First-principles data

Crystal; Case; Functional; Remark; Harmonic normal-mode frequency [cm⁻¹]
Si(001)-2×1 surface without adsorbates; gain peak (mostly the Si-H stretch of SiH bonded to three Si) in the infrared difference spectrum (after less before, reacting groups only, field normal to the surface, 20 cm-1 line width) of the step BH3(g) → BH2* + H* (at the two atoms of one dimer (bare Si and bare Si)), 2.4 nm² supercell; r2SCAN+rVV10; the product may have lower forms; 2131